Simulation summary

- intermetallic IrNi5 [Amm2]: v2-sregTM theoretical band gap E_g 0.00 eV
- intermetallic CoCuSn4 [P4/mmm], (101) facet, 14.4 Å film: hybrid DFT (HSE06) (remark: doubtful: it includes the strain energy of another functional's geometry) surface energy 0.60 J m⁻²
- La5Sn2O12 [C2/m], Al substituting for Sn, 1 in 4: DFT (r2SCAN) (remark: doubtful) substitution energy -1.14 eV
- Sr2CaPt8Pd [C2/m], neutral Sr interstitial, 36-atom cell: DFT (r2SCAN) largest displacement of a host atom 1.339 Å